Calculated properties

- CoNi$_3$Ge$_2$Si$_2$ (space group Pm): DFT-PBE DOS within ~0.2 eV of E$_F$ 0.285 states/eV per atom
- Ag (space group R$\bar{3}$m), at 2 GPa: DFT-PBEsol DOS within ~0.2 eV of E$_F$ 0.273 states/eV per atom, average electron speed at the Fermi level 12.97 10⁵ m/s
- PtIrSi (space group F-43m): DFT (r2SCAN) DOS within ~0.2 eV of E$_F$ 0.279 states/eV per atom, average electron speed at the Fermi level 11.04 10⁵ m/s
- NbMoCr$_2$Al$_2$C$_2$ (space group P3m1): DFT (LDA) DOS within ~0.2 eV of E$_F$ 0.603 states/eV per atom
- CoCu2Al2 (space group R3m), +1% biaxial strain in the (0001) plane: DFT-PBE DOS within ~0.2 eV of E$_F$ 0.659 states/eV per atom, spin polarization around the Fermi energy -36.62 %, largest single-site spin moment (m$_{max}$) 1.021 μB, energy difference ΔE with respect to the unstrained lattice 1.653 meV per atom, average in-plane stress (tensile positive) 2.119 GPa
- Ca3Pb (space group Pm-3m), +2% biaxial strain in the (110) plane, other dimensions held: DFT-PBEsol (remark: doubtful: the average over energy may be far from the value at the Fermi level itself, and can even change the other way) DOS within ~0.2 eV of E$_F$ 0.757 states/eV per atom, average electron speed at the Fermi level 1.679 10⁵ m/s
- NiRu (space group Pm$\bar{3}$m): DFT-PBEsol DOS within ~0.2 eV of E$_F$ 1.129 states/eV per atom, average electron speed at the Fermi level 4.264 10⁵ m/s, Drude plasma energy ħω_p averaged over directions 7.463 eV, bulk resistivity × MFP, directional mean 4.661 10⁻¹⁶ Ω m²
- CuNiTi2O6 (space group R3): revPBE DOS within ~0.2 eV of E$_F$ 0.428 states/eV per atom, spin polarization around the Fermi energy -95.68 %, largest single-site spin moment (m$_{max}$) 1.582 μB
- Fe$_3$Co$_3$Si$_2$ (space group R3m): WC (remark: doubtful) DOS within ~0.2 eV of E$_F$ 0.470 states/eV per atom, spin polarization around the Fermi energy -6.87 %
- TbCd2Ga (space group Fm-3m): DFT-PBEsol (remark: doubtful) DOS within ~0.2 eV of E$_F$ 2.109 states/eV per atom
- Hf$_4$ZrN$_5$ (space group I4/m), -1.6% biaxial strain in the (001) plane: DFT-PBEsol DOS within ~0.2 eV of E$_F$ 0.289 states/eV per atom, energy difference ΔE with respect to the unstrained lattice 13.88 meV per atom, average in-plane stress (tensile positive) -12.71 GPa
- Hf$_2$ZrTi$_2$N$_5$ (space group R$\bar{3}$m), -0.75% uniaxial strain along [0001]: DFT-PBE DOS within ~0.2 eV of E$_F$ 0.392 states/eV per atom, energy difference ΔE with respect to the unstrained lattice 0.689 meV per atom, uniaxial stress (+ tensile, − compressive) -2.531 GPa
- RuCoSi$_4$ (space group R$\bar{3}$m), at 5 GPa: DFT (r2SCAN) (remark: doubtful: the average over energy may be far from the value at the Fermi level itself, and can even change the other way) DOS within ~0.2 eV of E$_F$ 0.278 states/eV per atom
- InAg$_3$O$_2$ (space group R$\bar{3}$m), at 7.5 GPa: DFT (LDA) DOS within ~0.2 eV of E$_F$ 0.189 states/eV per atom
- TiMoN$_2$ (space group P$\bar{6}$m2), at 4 GPa: DFT (r2SCAN) (remark: doubtful: the average over energy may be far from the value at the Fermi level itself, and can even change the other way) DOS within ~0.2 eV of E$_F$ 0.546 states/eV per atom
- NbMoN2 (space group P-3m1): DFT (LDA) DOS within ~0.2 eV of E$_F$ 0.378 states/eV per atom, average electron speed at the Fermi level 6.191 10⁵ m/s